compound  symmetry  system  functional  remark  surface energy per unit area [J m⁻²]
calcium cadmium hafnium sulfide (CaCdHfS4)  P4122  (110) facet  DFT (r2SCAN)  may be polar  0.70
lithium zinc niobium sulfide (Li3Zn4NbS8)  P2  (100) facet  DFT (r2SCAN)  -  0.52